DFT results

4H-ZnS, P63mc symmetry prior to optimization by DFT-PBE → energy relative to the R3m structure 0.30 meV/atom
Ag₇Li (Fm3̄m, no. 225), +3% shear, axes [001] and [110] by DFT (LDA) (remark: doubtful: the k-mesh, or the interpolation on it, may be too coarse) → density of states within about 0.2 eV of the Fermi level 0.287 states/eV per atom
SiP₂O₇ (P6₃/m, no. 176), (0001) biaxial strain, ε = +2% by PET-OMAD-S (machine-learned potential) → energy relative to the unstrained cell 4.166 meV/atom, mean in-plane stress, positive in tension 2.772 GPa
Mg₄SeTe₃ (P3m1, no. 156), (0001) biaxial strain, ε = -0.75% by vdW-DF-cx → volume 31.9 Å³ per atom
Ti₅CN₄ (I4/m, no. 87), ε_biax = +1.6% in the (001) plane, all other strains zero by CHGNet 0.3.0 (machine-learned potential) → energy relative to the unstrained cell 8.785 meV/atom, mean in-plane stress, positive in tension 9.024 GPa
TiZrSrBaO₆ (Pmm2, no. 25), +0.75% [001] uniaxial strain by MACE-MPA-0 (machine-learned potential) → volume 14.2 Å³ per atom
CdI2-type HfS₂, (0001) biaxial strain, ε = -1.2% by DFT (LDA) → energy relative to the unstrained cell 3.644 meV/atom, mean in-plane stress, positive in tension -2.239 GPa
InScN₂ (R3̄m, no. 166) by DFT-r2SCAN → lowest optical phonon at the zone centre (negative if imaginary) 137.8 cm⁻¹, mean electronic relative permittivity 8.126, long-wavelength refractive index (mean over directions) 2.851, birefringence (extraordinary less ordinary index) -0.072
Al₂ScLuO₆ (P2₁/c, no. 14) by DFT-PBE → volume 11.3 Å³ per atom
CaH₂GeO₄ (I4̄2d, no. 122) by DFT-r2SCAN (remark: doubtful: two programs disagree under PBEsol) → shortest distance from Ge to its first shell of neighbours 1.762 Å, longest distance from Ge to its first shell of neighbours 1.762 Å
B2NP (Pmm2) by DFT (LDA) (remark: doubtful) → hole mass (harmonic mean over directions) 0.472 m_e
MoFe2Al (Fm-3m) by DFT-PBEsol → magnetic moment 0.20 μB per atom
B₃AlAs₂Bi₂ (Cm, no. 8) by PET-OMat-S (machine-learned potential) → lowest optical phonon at the zone centre (negative if imaginary) 49.21 cm⁻¹
CuPt-ordered GaInP₂, (0001) biaxial strain, ε = -2% by DFT-PBEsol → theoretical smallest direct gap 0.538 eV; vs experimental value: unstrained GaInP2 (CuPt-ordered, R3m): band gap = 1.8 eV (298 K, approximate, spontaneously ordered sample)
SnGaKO₄ (P6₃, no. 173) by DFT (LDA) → volume 16.9 Å³ per atom
MgNaKF₄ (I4mm, no. 107), (001) biaxial strain, ε = -3.6% by SevenNet-l3i5 (machine-learned potential) → energy relative to the unstrained cell 13.53 meV/atom, mean in-plane stress, positive in tension -4.543 GPa
Zr₂PbBaO₆ (Pmm2, no. 25) by rVV10 → volume 15.2 Å³ per atom
Pb2SeTe (P2/m), P2/m order by MACE-MPA-0 (machine-learned potential) → energy relative to the Pm order 0.865 meV/atom
GeSe, two-dimensional crystal by DFT-HSE06 → ionization energy 4.81 eV
MnTiBa₂O₆ (Fm3̄m, no. 225) by PBE+U (remark: not the ground state) → largest spin moment on one atom 2.837 μB
Ag by DFT (LDA) → density of states within about 0.2 eV of the Fermi level 0.256 states/eV per atom, mean Fermi velocity 14.37 10⁵ m/s, shear modulus (Hill average) 38.19 GPa, Young's modulus (Hill average) 105.0 GPa, elastic constant C11 166.0 GPa, elastic constant C12 125.3 GPa; vs experimental value: shear modulus = 28 GPa (fcc), Young's modulus = 76 GPa (fcc, 293 K), C11 = 124 GPa (A1, single crystal, 298 K, adiabatic), C12 = 90.7 GPa (fcc, single crystal, 298 K)
ZrSe2 (P42/nmc) by DFT-PBE → volume 24.4 Å³ per atom
Cu3Zn2Al5 (Cm), +1.2% uniaxial strain along [001] by PBEsol+D3(BJ) → density of states within about 0.2 eV of the Fermi level 0.283 states/eV per atom
InLiCs₂Cl₆ (P4/mmm, no. 123), (001) biaxial strain, ε = +1.6% by DFT-r2SCAN → electron effective mass 0.65 electron masses
CdCO₃ (R3̄c, no. 167), in the MgCO₃ lattice by MACE-MPA-0 (machine-learned potential) → lowest optical phonon at the zone centre (negative if imaginary) -97.49 cm⁻¹
Pd₂SrAs₂ (I4/mmm, no. 139) by DFT-PBE → resistivity times mean free path, ρλ (along c) 10.36 10⁻¹⁶ Ω m²
Cd₄TeSSe₂ (P3m1, no. 156), (0001) biaxial strain, ε = -1.5% by Stillinger-Weber (force field) → energy relative to the unstrained cell 4.166 meV/atom, mean in-plane stress, positive in tension -1.602 GPa
Cd₄SSe₃ (Cm, no. 8) by DFT-PBEsol → lattice constant a 15.70 Å, lattice constant b 4.251 Å, lattice constant c 7.360 Å, density 5.499 g/cm³, mean distance to the nearest neighbour 2.577 Å, β of the conventional cell 118.0 °
Sn₈AuSb (C222, no. 21), (001) biaxial strain, ε = +1.5% by DFT-r2SCAN → longest distance from Au to its first shell of neighbours 2.962 Å, strain normal to the (001) plane -1.524 %
Mo₃WS₈ (P6̄m2, no. 187) by GFN1-xTB (tight binding) (remark: doubtful: it relaxed to a cell whose proportions differ from the given one's by over 8%; without LO-TO splitting) → highest zone-center phonon 444 cm⁻¹
VTaN₂ (P3m1, no. 156), -3% [0001] uniaxial strain by DFT-r2SCAN → density of states within about 0.4 eV of the Fermi level 0.527 states/eV per atom, uniaxial stress, positive in tension -18.91 GPa
B2 AuMg by r2SCAN+rVV10 → density of states within about 0.2 eV of the Fermi level 0.256 states/eV per atom, mean Fermi velocity 13.66 10⁵ m/s